{"formula": "monoclinic scandium zinc indium oxide Sc₃Zn₂InO₈", "sg": "Cm", "case": "Vac_Zn× (site 1 of 2), 28 atoms per supercell", "xc": "DFT-PBEsol", "total spin magnetic moment of the cell [Bohr magnetons]": 2, "highest spin moment of any atom [Bohr magnetons]": 0.474}
{"formula": "ZrTi2N3", "sg": "I4/mmm", "case": "neutral Ti-on-Zr antisite, 30-atom cell, from the pure elements", "xc": "BLYP", "remark": "doubtful: it includes the strain energy of another functional's geometry", "E_f [eV]": -0.56}
{"formula": "TaNb3", "sg": "Fm-3m", "case": "(110) surface, 11.7 Å film", "xc": "DFT-r2SCAN", "remark": "doubtful: it includes the strain energy of another functional's geometry", "surface formation energy [J/m^2]": 2.29}
{"formula": "perovskite SrCrO₃", "xc": "DFT-PBE", "unit-cell parameter a [Å]": 3.834, "experiment": "a = 3.818 Å (cubic perovskite)"}
{"formula": "zincblende CuO", "case": "N_O, x_N = 25%", "xc": "DFT-r2SCAN", "unit-cell parameter a [Å]": 4.446, "avg. dopant–NN distance (4 neighbors) [Å]": 1.835, "relative change in mean atomic volume [%]": -1.573}
{"formula": "trigonal Sn₂SiGe₃(112̄0)", "sg": "P3m1", "case": "4.2 Å layer with hydrogen surface passivation", "xc": "DFT-PBEsol", "electron affinity χ [eV]": 3.23}
{"formula": "TiAu2", "case": "(001) film, about 13 Å thick, with Ag for the outermost Au", "xc": "DFT-PBEsol", "remark": "doubtful", "spin polarization near EF [%]": 24.25}
{"formula": "MgSiN₂", "case": "thin (110)-oriented layer, about 10 Å thick, orientation given in the ordered crystal's axes, with beryllium in place of the outermost magnesium", "xc": "DFT (LDA)", "ionization potential [eV]": 6.54}
{"formula": "cassiterite (SnO₂)", "xc": "DFT-r2SCAN", "unit-cell parameter a [Å]": 4.766, "lattice parameter c [Å]": 3.208, "experiment": "a = 4.738, c = 3.187 Å (tetragonal)"}
{"formula": "trigonal Ge₃SSeTe(112̄0)", "sg": "P3m1", "case": "thickness t = 7.9 Å", "xc": "MACE-MPA-0 (machine-learned potential)", "surface formation energy [J/m^2]": 0.12}
{"formula": "HfSi2", "sg": "Fddd", "xc": "DFT-PBEsol", "calculated energy gap [eV]": 0.00, "experiment": "HfSi2 (Cmcm): band gap 0 eV (metallic, no gap)"}
{"formula": "Ti3Ni3GeSi2", "sg": "P-6", "xc": "MACE-MPA-0 (machine-learned potential)", "elastic modulus C44 [GPa]": 119.6, "max. Γ phonon freq. (computed cell) [1/cm]": 379.9}
{"formula": "CaSnF2I2", "sg": "P4mm", "case": "sheet, 2 layers", "xc": "rev-vdW-DF2", "remark": "doubtful", "ionization potential [eV]": 5.38}
{"formula": "trigonal magnesium zinc oxide Mg₂ZnO₃", "sg": "P3̄m1", "case": "Vac_O× (next to 3 Mg and 3 Zn), 24 atoms per supercell", "xc": "B3LYP+D3(BJ)", "calculated largest Eg near the Fermi energy [eV]": 3.373, "calculated energy gap between occupied and unoccupied states [eV]": 3.373}
{"formula": "rhombohedral ordered PbS₀.₈Te₀.₂", "sg": "R3̄m", "xc": "PET-OMat-S (machine-learned potential)", "G_VRH [GPa]": 25.10, "modulus of elasticity (Hill average) [GPa]": 63.92, "elastic modulus C11 [GPa]": 79.19, "elastic modulus C12 [GPa]": 27.00, "elastic modulus C13 [GPa]": 36.35, "elastic modulus C33 [GPa]": 65.40}
{"formula": "orthorhombic tantalum oxide Ta₂O₅", "sg": "Pbam", "case": "Vac_O× (site 1 of 3), 28 atoms per supercell", "xc": "DFT (LDA)", "average outward relaxation of the first-neighbor shell around the defect [Å]": -0.002, "max. displacement of host atoms [Å]": 0.270}
{"formula": "monoclinic ordered Hf₀.₅Zr₀.₅S₃", "sg": "Pm", "case": "freestanding sheet, 2-layer-thick film", "xc": "PBE0@PBE", "calculated smallest direct gap [eV]": 2.687}
{"formula": "trigonal barium cobalt oxide BaCoO₂", "sg": "P3₁21", "xc": "DFT-HSE06", "total magnetic moment per atom [Bohr magnetons per atom]": 0.75}
{"formula": "orthorhombic ordered Hf₀.₅Zr₀.₅O₂", "sg": "Cmmm", "case": "Ga_Zr, x_Ga = 25%", "xc": "DFT-PBE", "unit-cell parameter a [Å]": 6.875, "b [Å]": 6.889, "lattice parameter c [Å]": 3.223, "avg. dopant–NN distance (6 neighbors) [Å]": 2.051, "relative change in mean atomic volume [%]": -1.744}
{"formula": "rocksalt EuO(110)", "case": "thickness t = 7.0 Å", "xc": "MACE-MPA-0 (machine-learned potential)", "surface formation energy [J/m^2]": 0.90}
{"formula": "orthorhombic platinum palladium germanide PtPdGe₂(100)", "sg": "Pmn2₁", "case": "thickness t = 3.7 Å", "xc": "AM05", "vacuum work function [eV]": 4.84}
{"formula": "rock-salt SrSe", "sg": "Fm-3m", "case": "(110) surface, 19.7 Å film", "xc": "DFT-PBEsol", "mean nearest-neighbour (NN) spacing [Å]": 3.053, "extent of the slab's atomic coordinates along the surface normal [Å]": 17.56, "minimum interatomic distance [Å]": 2.978}
{"formula": "tetragonal ordered PbTe₀.₅S₀.₅(110)", "sg": "P4/mmm", "case": "thickness t = 9.4 Å", "xc": "DFT-PBEsol", "electron affinity χ [eV]": 4.16}
{"formula": "LaPd2Sb2", "sg": "P4/nmm", "case": "(100) surface, 4.6 Å film", "xc": "rev-vdW-DF2", "remark": "doubtful: it includes the strain energy of another functional's geometry", "surface formation energy [J/m^2]": 0.77}
{"formula": "marcasite FeS2", "sg": "Pnnm", "case": "neutral H interstitial, 24-atom cell", "xc": "DFT (LDA)", "remark": "doubtful: the moment doesn't fit the electron count, so bands are partly filled on this k-mesh", "calculated largest Eg near the Fermi energy [eV]": 0.534, "calculated energy gap between occupied and unoccupied states [eV]": 0.000}
{"formula": "trigonal In₂GaN₂As(112̄0)", "sg": "P3m1", "case": "thickness t = 3.6 Å", "xc": "DFT-PBEsol", "mean nearest-neighbour (NN) spacing [Å]": 2.051, "extent of the slab's atomic coordinates along the surface normal [Å]": 3.320, "minimum interatomic distance [Å]": 1.849}
{"formula": "tetragonal lithium calcium nitride Li₄CaN₂(110)", "sg": "I4₁/amd", "case": "thickness t = 4.0 Å", "xc": "PBE+D3", "remark": "doubtful: it includes the strain energy of another functional's geometry", "surface formation energy [J/m^2]": 1.85}
{"formula": "monoclinic Ni-Al compound NiAl₅(100)", "sg": "C2/m", "case": "thickness t = 20.0 Å", "xc": "DFT (LDA)", "surface formation energy [J/m^2]": 0.89}
{"formula": "monoclinic ordered Bi₂Se₀.₅Te₂.₅", "sg": "Pm", "xc": "PBE0@PBE", "calculated energy gap [eV]": 1.18}
{"formula": "monoclinic GeSiN₂O", "sg": "Cm", "xc": "DFT-HSE06", "calculated energy gap [eV]": 5.13}
{"formula": "rhombohedral Pd-Ni compound PdNi₄", "sg": "R3̄m", "xc": "DFT-PBEsol", "total magnetic moment per atom [Bohr magnetons per atom]": 0.57}
{"formula": "ZrTaS4", "case": "neutral S-on-Ta antisite in a sheet, 36-atom cell", "xc": "DFT-PBEsol", "vertical distance between the top and bottom atoms [Å]": 3.060, "average outward relaxation of the first-neighbor shell around the defect [Å]": -0.130, "max. displacement of host atoms [Å]": 0.161}